| Compound | Space group | System | Theory | Remark | Result |
|---|---|---|---|---|---|
| Pb6S5Te | C2/m, no. 12 | (100) slab, 10.4 Å slab | r²SCAN+SOC | doubtful: it includes the strain energy of another functional's geometry | surface energy 0.34 J/m2 |
| Heusler FeCo2Si | - | Zr incorporated on the Co sublattice, 1 in every 16 substituted | PBEsol+DMFT | - | largest lasting moment of a d shell in the paramagnet 2.489 μB; largest instantaneous moment of a d shell 2.702 μB |
| AlNi3 | Pmmn, no. 59 | (100) slab, 4.0 Å slab | r2SCAN | - | work function 4.91 eV |
| ZnSc3Mg | - | (010) thin film, film thickness ca. 10 Å, Miller indices {001} in the underlying tetragonal lattice, Li substitution at the outermost Sc positions | HSE06 | - | calculated band gap 0.00 eV |